DFT results

Compound	Symmetry	Case	Method	Remark	Lowest principal value of the migration dipole tensor, P_saddle − ⟨P_ground⟩ with the ground state averaged over its orientations (positive when it dilates the lattice) [eV]	Intermediate principal component of the activation elastic dipole, saddle point minus orientation-averaged ground state (positive if it expands the crystal) [eV]	Largest principal value of the saddle-point elastic dipole tensor relative to the orientationally averaged ground-state dipole tensor (positive for lattice expansion) [eV]
C-type O3Y2	-	migration of the Si interstitial, path: the lowest for long-range travel, charge +4	DFT-HSE06	not checked against measurements	-12.4	-0.8	1.3
Mo	Im-3m	Ag migration by the vacancy mechanism, path: the lowest for long-range travel, on Mo's site, paired with a vacancy of Mo	DFT-PBEsol	this method missed its lab check	-3.4	0.5	4.1
alpha-Ti	-	Ti-vacancy-assisted migration of Ti-site Si, path: the lowest for long-range travel within one plane	DFT-r2SCAN	a rival form or path lies close; the same calculation in PBEsol missed its lab check	-2.1	-1.0	8.9
InP	-	In-vacancy-assisted migration of In-site B, path: the lowest for long-range travel, charge -3	DFT-PBEsol	the same calculation in r2SCAN missed its lab check	2.6	5.7	11.1
zircon-type HfO4Si	-	migration of the Al interstitial, path: the lowest for long-range travel along one line, charge +3	DFT-r2SCAN	not checked against measurements	0.9	4.3	4.6
Al	Fm-3m	Ru migration by the vacancy mechanism, path: the lowest for long-range travel, on Al's site, paired with a vacancy of Al	DFT-r2SCAN	a rival form or path lies close; the same calculation in PBEsol missed its lab check	1.7	4.5	7.3
AlN	-	migration of the W interstitial, path: the lowest for long-range travel within one plane, charge +2	DFT-r2SCAN	the supercell may bias an open shell's anisotropy; not checked against measurements	-0.3	10.5	15.7
monoclinic ZrO2	P21/c	Ta migration by the vacancy mechanism, path: the lowest for long-range travel along one line, on Zr's site, paired with a vacancy of Zr, charge -3	DFT-HSE06	a rival form or path lies close; not checked against measurements	-12.4	1.9	11.4
Ir	-	Ir-vacancy-assisted migration of Ir-site Re, path: the lowest for long-range travel	DFT-PBEsol	a rival form or path lies close; this method missed its lab check	0.4	5.0	19.9
alpha-quartz O2Si	P3_221	migration of the Au interstitial, path: the lowest for long-range travel along one line, charge +1	DFT-PBEsol	a rival form or path lies close; not checked against measurements	-2.4	1.1	4.7
theta-Al2O3	C2/m	H migration by the interstitial mechanism, path: the lowest for long-range travel along one line, charge +1	DFT-HSE06	not checked against measurements	-6.7	-0.7	0.8
MnP-type NiSi	Pnma	Al migration by the vacancy mechanism, path: the lowest for long-range travel along one line, on Ni's site, paired with a vacancy of Ni	RPBE	a rival form or path lies close; not checked against measurements	0.0	7.1	14.4